Computed values

orthorhombic Al₄Ge₃Sb₄SiO₂₄ (Cmm2); r2SCAN+rVV10; G-modulus 145 GPa; tensile modulus 363 GPa
monoclinic cesium scandium zirconium sulfide (CsSc₃ZrS₆) (P2₁/m); r²SCAN; G-modulus 22 GPa; tensile modulus 56 GPa
hexagonal ZnHoPO (P6₃mc); r²SCAN; G-modulus 65 GPa; tensile modulus 163 GPa
Co2Sb3As3 (R-3); r2SCAN+rVV10; G-modulus 79 GPa; tensile modulus 192 GPa